First-principles data

## amorphous Si3N4 with surface densities of 4.3 NH2 and 4.3 NH per nm², (cyclopentadienyl)tris(dimethylamido)hafnium adsorbed on a full inhibitor layer of trichloro(propyl)silane (bound by Si(nPr)Cl3 + H* → SiC3H7Cl2* + HCl; 2.6 per nm²), less one molecule per cell,, 1.16 nm² surface unit cell
transition-state theory on optB88-vdW//r2SCAN+rVV10 results
remark: not checked against measurements; one patch of a glass that a learned potential made; the slab has a lower form; with estimated vibrations
decadic logarithm of the molecular desorption rate constant in s⁻¹ at 150 °C: 8.7
decadic logarithm of the molecular desorption rate constant in s⁻¹ at 250 °C: 10.7
decadic logarithm of the molecular desorption rate constant in s⁻¹ at 350 °C: 12.0

## bare Ru(0001), (1,3-cyclohexadiene)(p-cymene)ruthenium adsorbed on a full inhibitor layer of butanethiol (bound by BuSH → C4H9S* + ½ H2; 5.7 per nm²), 1.57 nm² cell
transition-state theory on r2SCAN+rVV10 results
remark: not checked against measurements; with estimated vibrations
decadic logarithm of the molecular desorption rate constant in s⁻¹ at 150 °C: 12.3

## α-cristobalite SiO2(101) with 4.9 Cl per nm², butanethiol adsorbed, 1.63 nm² cell
transition-state theory on ωB97M-V//r2SCAN+rVV10 results
remark: not checked against measurements
decadic logarithm of the molecular desorption rate constant in s⁻¹ at 150 °C: 12.4

## bare W(110) surface, methoxo(methyl)bis(methylcyclopentadienyl)hafnium adsorbed on a full inhibitor layer of ethanol (bound by EtOH → C2H5O* + ½ H2; 6.7 per nm²), 1.48 nm² surface unit cell
transition-state theory on rev-vdW-DF2//r2SCAN+rVV10 results
remark: not checked against measurements; with estimated vibrations
decadic logarithm of the molecular desorption rate constant in s⁻¹ at 150 °C: 12.4